First-principles data

| crystal | symmetry | system | method | remark | result | measured |
|---|---|---|---|---|---|---|
| CaYPt4In2 | P-6m2 | (11-20) surface, 4.5 Å film | r²SCAN | - | density of states within about 0.2 eV of the Fermi level 0.489 states/eV per atom | - |
| cubic TlNaRb₂F₆ | Fm-3m, cubic | substitutional Sn impurity at the Tl site (Sn_Tl), 1 out of 4 | GGA-PBEsol | - | substitution energy -2.17 eV | - |
| Hf4NbS10 | C2/m | sheet, 1 layer | HSE12s | doubtful | work function 5.52 eV | - |
| YPo | Fm-3m | (001) surface, 12.5 Å film | r2SCAN+rVV10 | - | density of states within about 0.2 eV of the Fermi level 0.625 states/eV per atom | - |
| Heusler Co₂MnGe | - | substitutional Cr impurity at the Mn site (Cr_Mn), doped with 25% chromium | r²SCAN | - | density of states within about 0.4 eV of the Fermi level 0.371 states/eV per atom; spin polarisation near the Fermi level 74.14 %; net spin moment of the cell 19.02 μB; largest spin moment on one atom 3.265 μB | - |
| orthorhombic Ag₂GeTe₃ | Cmc2₁, orthorhombic | - | HSE | - | calculated band gap 0.74 eV | Ag2GeTe3 (phase not stated): band gap 0.25 eV (thermal gap, transport) |
| monoclinic Ni₅FeMn₄ | C2/m, monoclinic | - | GGA-PBEsol | - | formation energy 0.07 eV per atom | - |
| orthorhombic Ga₂Fe₃Ge₄ | Cmcm, orthorhombic | - | GGA-PBEsol | - | density of states within about 0.4 eV of the Fermi level 0.486 states/eV per atom; spin polarisation near the Fermi level 3.85 %; largest spin moment on one atom 0.145 μB | - |
| orthorhombic AlAgSTe | I2₁2₁2₁, orthorhombic | - | GGA-PBEsol | - | hole mass (harmonic mean over directions) 0.475 m_e; highest zone-centre vibration of the computed cell 403.6 cm⁻¹ | - |
| tetragonal SnCu₈ | I4/mmm, tetragonal | - | BEEF-vdW | - | density of states within about 0.4 eV of the Fermi level 0.298 states/eV per atom | - |
| Ti6MnP2 | P-62m | - | PET-OMat-S (machine-learned potential) | - | shear modulus (Hill average) 70.48 GPa; Young's modulus (Hill average) 182.3 GPa; elastic constant C11 239.9 GPa; elastic constant C12 95.74 GPa; elastic constant C13 115.2 GPa; elastic constant C33 191.9 GPa | - |
| wolframite-type gallium orthotantalate(010) slab | P2/c, monoclinic | slab thickness = 11.2 Å | SOGGA | - | ionization potential 7.39 eV | - |
| Mg2PtAg3O6 | C2/m | (100) surface, 7.6 Å film | DFT-LDA | - | density of states within about 0.2 eV of the Fermi level 0.493 states/eV per atom | - |
| cubic PbSr₃O₄ | Pm-3m, cubic | - | r²SCAN | - | hole mass (harmonic mean over directions) 0.186 m_e | - |
| monoclinic Ni₂Hf₃Si₄ | C2/m, monoclinic | - | GGA-PBEsol | - | bulk modulus 176 GPa | - |
| orthorhombic magnesium monosulfide | Pmmn, orthorhombic | substitutional Ca impurity at the Mg site (Ca_Mg) (site 2 of 2), 1 out of 24 | HSE | - | calculated widest gap near the Fermi level 4.380 eV; calculated gap between filled and empty levels 4.380 eV | - |